We ran PBE on TiNi2AuZn2 (P4mm) (remark: without LO-TO splitting) and found that its highest phonon wavenumber at q = 0 (without LO–TO splitting) is 238 cm^-1.

When TaVN2 (P-6m2) is calculated with PBE (remark: without LO-TO splitting), the highest phonon wavenumber at q = 0 (without LO–TO splitting) is 627 cm^-1.